First-principles data

1. adsorbate-free Ir (111) facet, surface Ir atom (bonded to 9 Ir, and to Ga of the adsorbate; level with the adsorbate-free surface's top heavy atom; one of 2 alike) beside reacted GaCl3 (split into Cl2Ga (on Ir) and Cl (on Ir)), coverage 0.98 per nm²: r2SCAN+rVV10 (remark: other products may be lower) minimum bond distance r_min(Ir–Ir) 2.68 Å, maximum Ir–Ir bond length 2.79 Å, interatomic distance of the Ir-Ga bond (substrate to adsorbate) 2.48 Å